When Zn2InGaP2O2 (Pm, no. 6) (1 + 1 superlattice) is calculated with WC (remark: doubtful: it includes the strain energy of another functional's geometry), the ΔE_f is -0.73 eV/atom.
When NbPd4 (I4/m) is calculated with PET-OMAD-S (machine-learned potential), the ΔE_f is -0.41 eV/atom.
We ran PBEsol on the La-Au-Sn compound LaAu2Sn2 (P4/nmm, no. 129) and found that its atomic volume is 23.9 Å³/atom.
We ran PBEsol on ordered RhAl0.5In0.5 (R-3m, no. 166) (4 + 4 superlattice) and found that its density of states within about 0.4 eV of the Fermi energy is 0.405 states/eV per atom.
When La2Lu2Ge2O (I4/mmm, no. 139) is calculated with HSE06, the ΔE_f is -1.53 eV/atom.
When Mg2YLuAu4Zn4 (P2/c) (2 + 2 superlattice) is calculated with SevenNet-l3i5 (machine-learned potential), the compression modulus is 79 GPa.
We ran LDA on SrMg2P2 (I4/mmm) (remark: doubtful: it includes the strain energy of another functional's geometry) and found that its ΔE_f is -0.88 eV/atom.
When ordered Cs2.5K0.5As (P-6m2, no. 187) is calculated with PBEsol, the ΔE_f is -0.30 eV/atom.
We ran HSE06 on the Sr-Ca-Ag-Mg compound SrCaAgMg (P-1, no. 2) (2 + 2 superlattice) and found that its atomic volume is 33.6 Å³/atom.
We ran SevenNet-0 (machine-learned potential) on CrMnP2 (chromium manganese phosphide) (Pmn2_1, no. 31) and found that its compression modulus is 137 GPa.
We ran HSE06 on CoPd3 (P63/mmc) (remark: doubtful: it includes the strain energy of another functional's geometry) and found that its ΔE_f is -0.15 eV/atom.
When V2Ru4ZnSi (vanadium ruthenium zinc silicide) (P4/mmm, no. 123) (1 + 1 superlattice) is calculated with PET-OMat-S (machine-learned potential), the isotropic shear modulus μ (Hill approximation) is 111.1 GPa, the Hill-averaged Young's modulus is 288.7 GPa, the Poisson's ratio from the Hill-averaged bulk and shear moduli is 0.300, the polycrystalline longitudinal sound velocity is 6.437 km/s, the polycrystalline transverse sound velocity is 3.443 km/s and the Debye temperature derived from elastic moduli is 483.4 K.